DFT results

| Compound | Symmetry | Theory | Result |
|---|---|---|---|
| Au1 Ca3 N1 | Pnma, no. 62 | r2SCAN | electron occupation of the 5d subshell per gold atom 9.9; gold 5d band centre (filled states only, Fermi level at zero) -4.53 eV; electron occupation of the 2p subshell per nitrogen atom 4.9; nitrogen 2p band centre (filled states only, Fermi level at zero) -2.06 eV |
| Ce1 Rb1 S1 Se1 | R3m, no. 160 | r2SCAN+rVV10 | electron occupation of the 4p subshell per rubidium atom 6.0; mean energy of the filled rubidium 4p states measured from the valence band edge -11.73 eV; electron occupation of the 5d subshell per cerium atom 1.7; electron occupation of the 4f subshell per cerium atom 1.2; mean energy of the filled cerium 4f states measured from the valence band edge -0.28 eV; electron occupation of the 4p subshell per selenium atom 4.8 |
| Ca1 Cu2 Eu2 O6 | C2/c, no. 15 | r2SCAN+U | electron occupation of the 5d subshell per europium atom 1.2; europium 5d band centre (filled states only, Fermi level at zero) -3.40 eV; electron occupation of the 4f subshell per europium atom 6.3; europium 4f band centre (filled states only, Fermi level at zero) -1.20 eV; electron occupation of the 3d subshell per copper atom 9.2; copper 3d band centre (filled states only, Fermi level at zero) -3.99 eV |
| K2TcI2Cl4 | C2/m | r2SCAN+rVV10 | electron occupation of the 3p subshell per chlorine atom 5.5; mean energy of the filled chlorine 3p states measured from the valence band edge -2.45 eV |
| Cu2 Mg1 S1 Se3 Si1 | Cm, no. 8 | r2SCAN | electron occupation of the 3d subshell per copper atom 9.8; mean energy of the filled copper 3d states measured from the valence band edge -1.70 eV; electron occupation of the 3p subshell per silicon atom 2.2; electron occupation of the 4p subshell per selenium atom 4.9; mean energy of the filled selenium 4p states measured from the valence band edge -3.65 eV; electron occupation of the 3p subshell per sulfur atom 4.9 |
| Al1 Fe4 Sc1 | F-43m, no. 216 | r2SCAN | electron occupation of the 3d subshell per scandium atom 2.0; scandium 3d band centre (filled states only, Fermi level at zero) -2.00 eV; electron occupation of the 3d subshell per iron atom 6.8; iron 3d band centre (filled states only, Fermi level at zero) -2.31 eV; electron occupation of the 3p subshell per aluminum atom 2.6; aluminum 3p band centre (filled states only, Fermi level at zero) -3.29 eV |
| PrMgNi4 | F-43m | r2SCAN | electron occupation of the 5d subshell per praseodymium atom 3.0; praseodymium 5d band centre (filled states only, Fermi level at zero) -2.59 eV; electron occupation of the 3d subshell per nickel atom 8.9; nickel 3d band centre (filled states only, Fermi level at zero) -1.68 eV |
| Ba2MnIrO6 | Fm-3m | r2SCAN+U | electron occupation of the 2p subshell per oxygen atom 5.1; mean energy of the filled oxygen 2p states measured from the valence band edge -3.37 eV |
| La1 O6 Ru1 Sr1 Zn1 | Pc, no. 7 | r2SCAN | electron occupation of the 4d subshell per ruthenium atom 5.5; mean energy of the filled ruthenium 4d states measured from the valence band edge -4.03 eV; electron occupation of the 2p subshell per oxygen atom 5.0; mean energy of the filled oxygen 2p states measured from the valence band edge -2.64 eV |
| SrCa4P8 | C2/m | r2SCAN | electron occupation of the 3p subshell per phosphorus atom 4.1; mean energy of the filled phosphorus 3p states measured from the valence band edge -2.29 eV |
| In4 Rh5 Zn1 | P4/mmm, no. 123 | r2SCAN | electron occupation of the 4d subshell per rhodium atom 8.5; rhodium 4d band centre (filled states only, Fermi level at zero) -2.49 eV; electron occupation of the 3d subshell per zinc atom 10; zinc 3d band centre (filled states only, Fermi level at zero) -7.07 eV; electron occupation of the 5s subshell per indium atom 1.0; indium 5s band centre (filled states only, Fermi level at zero) -7.04 eV |
| As3 Ba2 Br1 O6 | P2_1/m, no. 11 | r2SCAN | electron occupation of the 5p subshell per barium atom 5.9; mean energy of the filled barium 5p states measured from the valence band edge -11.02 eV; electron occupation of the 4s subshell per arsenic atom 1.3; mean energy of the filled arsenic 4s states measured from the valence band edge -6.93 eV; electron occupation of the 4p subshell per arsenic atom 1.8; mean energy of the filled arsenic 4p states measured from the valence band edge -3.77 eV |
| Sr5LaIn6 | Cmmm | r2SCAN | electron occupation of the 5p subshell per indium atom 2.5; indium 5p band centre (filled states only, Fermi level at zero) -1.27 eV |
| Rh2 V3 | I4/mmm, no. 139 | r2SCAN | electron occupation of the 3d subshell per vanadium atom 3.9; vanadium 3d band centre (filled states only, Fermi level at zero) -2.01 eV; electron occupation of the 4d subshell per rhodium atom 8.3; rhodium 4d band centre (filled states only, Fermi level at zero) -3.13 eV |
| CuScGeTe3 | Cmcm | r2SCAN+rVV10 | electron occupation of the 3d subshell per copper atom 9.7; copper 3d band centre (filled states only, Fermi level at zero) -3.36 eV; electron occupation of the 3d subshell per scandium atom 1.8; scandium 3d band centre (filled states only, Fermi level at zero) -2.65 eV; electron occupation of the 4s subshell per germanium atom 1.9; germanium 4s band centre (filled states only, Fermi level at zero) -7.73 eV |
| MnCo2ZnN | P4/mmm | r2SCAN | electron occupation of the 3d subshell per manganese atom 5.7; manganese 3d band centre (filled states only, Fermi level at zero) -2.92 eV; electron occupation of the 3d subshell per cobalt atom 7.8; cobalt 3d band centre (filled states only, Fermi level at zero) -2.26 eV; electron occupation of the 3d subshell per zinc atom 10; zinc 3d band centre (filled states only, Fermi level at zero) -7.52 eV |
| Cu4 Lu3 Si4 | Immm, no. 71 | r2SCAN | electron occupation of the 5d subshell per lutetium atom 2.5; lutetium 5d band centre (filled states only, Fermi level at zero) -3.11 eV; electron occupation of the 4f subshell per lutetium atom 14; lutetium 4f band centre (filled states only, Fermi level at zero) -4.69 eV; electron occupation of the 3d subshell per copper atom 9.7; copper 3d band centre (filled states only, Fermi level at zero) -3.67 eV |
| Mn1 Te4 Ti1 | P2/m, no. 10 | r2SCAN+rVV10 | electron occupation of the 5p subshell per tellurium atom 4.4; tellurium 5p band centre (filled states only, Fermi level at zero) -2.70 eV |
| Al3 Ge2 Pt1 Y3 | P-62m, no. 189 | r2SCAN | electron occupation of the 4d subshell per yttrium atom 2.2; yttrium 4d band centre (filled states only, Fermi level at zero) -2.88 eV; electron occupation of the 5d subshell per platinum atom 8.9; platinum 5d band centre (filled states only, Fermi level at zero) -4.58 eV; electron occupation of the 3p subshell per aluminum atom 2.2; aluminum 3p band centre (filled states only, Fermi level at zero) -3.89 eV |
| Co1 Ge2 Y3 | Pnma, no. 62 | r2SCAN | electron occupation of the 4p subshell per germanium atom 3.3; germanium 4p band centre (filled states only, Fermi level at zero) -2.35 eV |
| La2 O11 Te4 | C2/c, no. 15 | r2SCAN | electron occupation of the 5p subshell per tellurium atom 1.9; mean energy of the filled tellurium 5p states measured from the valence band edge -4.06 eV; electron occupation of the 2p subshell per oxygen atom 4.9; mean energy of the filled oxygen 2p states measured from the valence band edge -2.36 eV |
| Zn4Ga2Al | R-3m | r2SCAN | electron occupation of the 3d subshell per zinc atom 10; zinc 3d band centre (filled states only, Fermi level at zero) -7.85 eV; electron occupation of the 4s subshell per gallium atom 1.3; gallium 4s band centre (filled states only, Fermi level at zero) -5.86 eV; electron occupation of the 4p subshell per gallium atom 2.4; gallium 4p band centre (filled states only, Fermi level at zero) -4.40 eV |
| Ca4H6O | P42/nmc | r2SCAN | electron occupation of the 2p subshell per oxygen atom 5.4; mean energy of the filled oxygen 2p states measured from the valence band edge -1.36 eV; electron occupation of the 1s subshell per hydrogen atom 1.6; mean energy of the filled hydrogen 1s states measured from the valence band edge -1.23 eV |
| C1 N1 Sn1 Y3 | P-3m1, no. 164 | r2SCAN | electron occupation of the 4d subshell per yttrium atom 1.8; yttrium 4d band centre (filled states only, Fermi level at zero) -2.23 eV; electron occupation of the 5s subshell per tin atom 1.5; tin 5s band centre (filled states only, Fermi level at zero) -6.91 eV; electron occupation of the 5p subshell per tin atom 2.8; tin 5p band centre (filled states only, Fermi level at zero) -1.89 eV |